Computed values

A substitutional Mn impurity at the Mg site in Mg1 O1 (charge +1, spin 2, about D4h symmetry, nucleus: Mg with 6 O at 2.07 to 2.12 Å, 2.99 Å from the atom with the most spin, mean of 4 alike) was studied in r²SCAN on HSE06 geometries (remark: the isotropic part lacks core polarization), where its A_iso(²⁵Mg) equals -0.35 MHz and its anisotropic ²⁵Mg hyperfine coupling constant b (A∥ = a + 2b) equals -0.18 MHz.